Simulation summary

## LaY4LuO9 in No. 8
SevenNet-0 (machine-learned potential) results
volume: 14.4 Å³/atom

## La4RuNi3 in No. 25, keeping the La4RuAu3 lattice
r²SCAN results
density of states within about 0.2 eV of the Fermi level: 0.898 states/eV per atom

## V3Mn2Al in No. 123
HSE results
lowest optical phonon at the zone centre (negative if imaginary): 136.3 cm⁻¹

## Re4Fe2PtCo3 in No. 99
HSE results
density of states within about 0.2 eV of the Fermi level: 0.484 states/eV per atom
spin polarisation near the Fermi level: 9.05 %
largest spin moment on one atom: 3.007 μB